{"compound": "Ge2 Ir3 Pt1", "space_group": "P6̄m2, #187", "method": "DFT (PBEsol)", "mean atomic volume [Å³ per atom]": 14.4}